Calculated properties

tetragonal Ba-Mg-Al compound BaMg<sub>6</sub>Al<sub>2</sub> (P4/mmm) by r2SCAN meta-GGA -> Bader volume averaged over Ba sites 29.5 Å³, Bader volume averaged over Mg sites 17.7 Å³, Bader volume averaged over Al sites 45.5 Å³
Ca2La2Rh (P4/mmm) by r2SCAN meta-GGA -> Bader volume averaged over Ca sites 29.7 Å³, Bader volume averaged over La sites 40.3 Å³, Bader volume averaged over Rh sites 43.8 Å³
monoclinic niobium manganese phosphide NbMnP (P2<sub>1</sub>/m) by r2SCAN meta-GGA -> Bader volume averaged over Nb sites 13.5 Å³, Bader volume averaged over Mn sites 10.7 Å³, Bader volume averaged over P sites 16.3 Å³
hexagonal Hf-Ta-Mn compound HfTaMn<sub>4</sub> (P-6m2) by r2SCAN meta-GGA -> Bader volume averaged over Hf sites 14.6 Å³, Bader volume averaged over Ta sites 17.8 Å³, Bader volume averaged over Mn sites 14.4 Å³
tetragonal Sr-Mg-Ag compound SrMg<sub>2</sub>Ag<sub>2</sub> (I4/mmm) by r2SCAN meta-GGA -> Bader volume averaged over Sr sites 21.3 Å³, Bader volume averaged over Mg sites 10.0 Å³, Bader volume averaged over Ag sites 41.5 Å³
cubic Hf-Au-Al compound HfAu<sub>3</sub>Al (Pm-3m) by r2SCAN meta-GGA -> Bader volume averaged over Hf sites 13.2 Å³, Bader volume averaged over Au sites 23.1 Å³, Bader volume averaged over Al sites 7.0 Å³
cubic Pd-Mn-In compound Pd<sub>2</sub>MnIn (Fm-3m) by r2SCAN meta-GGA -> Bader volume averaged over Pd sites 18.6 Å³, Bader volume averaged over Mn sites 11.8 Å³, Bader volume averaged over In sites 15.8 Å³
monoclinic silver gold selenide AgAuSe<sub>4</sub> (P2/c) by r2SCAN meta-GGA -> Bader volume averaged over Ag sites 20.9 Å³, Bader volume averaged over Au sites 22.4 Å³, Bader volume averaged over Se sites 25.1 Å³
monoclinic BiBa<sub>6</sub>Sb<sub>2</sub>As (P2<sub>1</sub>/c) by r2SCAN+rVV10 -> Bader volume averaged over Ba sites 34.9 Å³, Bader volume averaged over Bi sites 64.5 Å³, Bader volume averaged over Sb sites 68.5 Å³, Bader volume averaged over As sites 49.7 Å³
K2Cr2SnS6 (C2/m) by r2SCAN meta-GGA -> Bader volume averaged over K sites 21.5 Å³, Bader volume averaged over Cr sites 9.9 Å³, Bader volume averaged over Sn sites 14.5 Å³, Bader volume averaged over S sites 28.2 Å³
monoclinic indium neptunium chloride In<sub>5</sub>Np<sub>2</sub>Cl<sub>12</sub> (C2/m) by r2SCAN+U -> Bader volume averaged over In sites 28.7 Å³, Bader volume averaged over Np sites 20.4 Å³, Bader volume averaged over Cl sites 30.4 Å³
monoclinic La-Pt-In compound La<sub>3</sub>Pt<sub>4</sub>In<sub>7</sub> (C2/m) by r2SCAN meta-GGA -> Bader volume averaged over La sites 22.5 Å³, Bader volume averaged over Pt sites 27.0 Å³, Bader volume averaged over In sites 21.3 Å³